Calculated properties

monoclinic C14H10CdN12S2 (space group P2_1/c, monoclinic) / HSE06 / calculated energy gap 3.25 eV
rhombohedral YNiPd2Ga4 (space group R-3m, rhombohedral) / r2SCAN / dNN(Pd–Ga) 2.51 Å / dNN(Ni–Ga) 2.52 Å / dNN(Y–Ga) 3.00 Å
Ta2VS6 (space group C2/m) / r2SCAN+rVV10 / density of states at the Fermi level 0.28 per eV per atom
tetragonal ordered Mg2.5Zn0.5Au2 (space group P4/mmm, tetragonal) / r2SCAN / bulk modulus 84 GPa
rhombohedral CsTlIBr (space group R3m, rhombohedral) / HSE06 / calculated Eg (direct) 3.86 eV / calculated Eg^SOC 3.52 eV / calculated direct gap Eg,dir with spin-orbit coupling included 3.55 eV
monoclinic C4H16CoN11O3 (space group C2/c, monoclinic) / r2SCAN+rVV10 / n-type DOS effective mass 16 m_e / effective density of states for electrons at room temperature 1.5e+21 per cm³ / splitting between the lowest and second-lowest conduction bands 0.00 eV / hole effective mass 7.6 m_e / valence-band density-of-states effective mass 14 m_e / VB effective density of states at room temperature 1.4e+21 per cm³
orthorhombic La4As2S9 (space group Pbcn, orthorhombic) / r2SCAN+rVV10 / per-atom electron population of the occupied S(3p) states 4.6 / normalized first moment of the occupied S 3p projected density of states about the VBM -1.95 eV
monoclinic CsBiP2S6 (space group P2_1, monoclinic) / r2SCAN+rVV10 / shear elastic modulus 7.6 GPa / E-modulus 20.2 GPa / lateral contraction ratio ν 0.32 / density ρ 3.76 g/cm3 / bulk modulus −V(∂P/∂V) 18.5 GPa / elastic anisotropy index Aᵁ 2.1
tetragonal La2Rh5Ga2Sn (space group P4/mbm, tetragonal) / r2SCAN / La 5d PDOS at EF (states/eV/La atom) 0.20 / La 4f PDOS at EF (states/eV/La atom) 0.024 / Rh 4d PDOS at EF (states/eV/Rh atom) 0.28 / Ga 4s PDOS at EF (states/eV/Ga atom) 0.029 / Ga 4p PDOS at EF (states/eV/Ga atom) 0.17 / Sn 5s PDOS at EF (states/eV/Sn atom) 0.044
hexagonal CsAs (space group P-62m, hexagonal) / r2SCAN+rVV10 shifted to the HSE06 gap / calculated absorption onset relative to the band gap 0.12 eV / E_onset (direct absorption, α = 10/μm) 3.18 eV / direct optical absorption coefficient α at λ = 589 nm 3.0 per μm / ideal PCE at 0.5 μm absorber thickness (direct transitions only) 27.5 %
orthorhombic ZrTeS4 (space group Pmn2_1, orthorhombic) / HSE06 / calculated Eg (direct) 1.65 eV / calculated Eg^SOC 1.54 eV / calculated direct gap Eg,dir with spin-orbit coupling included 1.54 eV
tetragonal Cs2SnBr2F4 (space group I4/mmm, tetragonal) / r2SCAN+rVV10 / calculated energy gap 4.03 eV
monoclinic ordered CsLiPS3 (space group C2/m, monoclinic) / r2SCAN+rVV10 / average electron effective mass 0.75 m_e
tetragonal La4Y5 (space group I4/mmm, tetragonal) / r2SCAN / E_form 0.04 eV per atom
monoclinic CsMgPO4 (space group P2_1/c, monoclinic) / r2SCAN shifted to the HSE06 gap / E_onset (direct absorption, α = 1/μm) 7.89 eV / calculated absorption onset relative to the band gap 1.46 eV / E_onset (direct absorption, α = 10/μm) 8.20 eV / direct optical absorption coefficient α at λ = 589 nm 0.00 per μm / ideal PCE at 0.5 μm absorber thickness (direct transitions only) 0.0 %
monoclinic RaLu2F8 (space group C2/m, monoclinic) / HSE06 / calculated energy gap 9.20 eV
Mg6RuO8 (space group Fm-3m) / r2SCAN / pressure derivative of the band gap -6.0 meV/GPa / calculated ∂Eg/∂(ln V) 0.87 eV / calculated volume deformation potential of the minimum direct band gap 0.81 eV / volume dependence of the magnetic moment, ∂ln m/∂ln V 0.08 / bulk modulus −V(∂P/∂V) 146 GPa
CrAu14Sn (space group Amm2) / r2SCAN / shortest Au–Au distance 2.89 Å / dNN(Cr–Au) 2.90 Å / dNN(Au–Sn) 2.91 Å
orthorhombic Ni3Rh4 (space group Immm, orthorhombic) / r2SCAN / ε″ (interband, 3 eV) 14 / ε″ (interband, 5 eV) 4.8
monoclinic Cs2SnPo3 (space group C2/m, monoclinic), 119Sn Mössbauer spectrum / r2SCAN+rVV10 / isomeric shift of Sn referred to CaSnO3 or SnO2 1.95 mm/s / Mössbauer quadrupole splitting of tin 0.92 mm/s / principal component of the electric field gradient at the tin site -10.3 ×10²¹ V/m² / asymmetry parameter of the electric field gradient at Sn 0.69
Ca3P2 (space group Ia-3) / r2SCAN+rVV10 / average Bader volume of Ca 16.2 Å^3 / average Bader volume of P 50.2 Å^3
monoclinic Ba6Ge2O (space group P2_1/c, monoclinic) / r2SCAN shifted to the HSE06 gap / calculated absorption onset relative to the band gap 0.23 eV / E_onset (direct absorption, α = 10/μm) 1.09 eV / direct optical absorption coefficient α at λ = 589 nm 64 per μm / ideal PCE at 0.5 μm absorber thickness (direct transitions only) 7.1 %
NpOCl2 (space group Immm) / r2SCAN+rVV10 shifted to the HSE06 gap / E_onset (direct absorption, α = 1/μm) 3.66 eV / calculated absorption onset relative to the band gap 0.19 eV / E_onset (direct absorption, α = 10/μm) 3.82 eV / direct optical absorption coefficient α at λ = 589 nm 0.00 per μm / ideal PCE at 0.5 μm absorber thickness (direct transitions only) 0.6 %
rhombohedral Ni3AuP8 (space group R-3, rhombohedral) / r2SCAN / C15 -2.6 GPa
K2NaSbSe4 (space group I-42m) / r2SCAN+rVV10 / atomic volume 29.1 A^3/atom
monoclinic CsEu2I5 (space group P2_1/c, monoclinic) / r2SCAN+rVV10 / dNN(Eu–I) 3.26 Å / dNN(Cs–I) 3.73 Å
rhombohedral RuPt2Sn4 (space group R-3m, rhombohedral) / r2SCAN / E_form -0.33 eV per atom
Rb5ClF4 (space group C2/m) / r2SCAN+rVV10 / energy separation between the two highest valence bands 0.23 eV
orthorhombic TaNb6V (space group Cmmm, orthorhombic) / r2SCAN / calculated energy gap 0.00 eV
monoclinic Li5Cu(PO4)2 (space group Pm, monoclinic) / r2SCAN / dNN(P–O) 1.54 Å / dNN(Li–O) 1.89 Å / dNN(Cu–O) 2.02 Å
monoclinic Ba2Al2Ge2P (space group C2/m, monoclinic) / r2SCAN / Bader partial charge averaged over Ba sites 1.31 e / Bader partial charge averaged over Al sites 1.70 e / Bader partial charge averaged over Ge sites -2.00 e / Bader partial charge averaged over P sites -2.02 e
LaPt2GaAl (space group P4/nmm) / r2SCAN / per-atom electron population of the occupied Ga(4s) states 1.2 / occupied Ga 4s band centre relative to EF -6.54 eV / per-atom electron population of the occupied Ga(4p) states 2.1 / occupied Ga 4p band centre relative to EF -3.17 eV / per-atom electron population of the occupied Al(3p) states 2.1 / occupied Al 3p band centre relative to EF -3.34 eV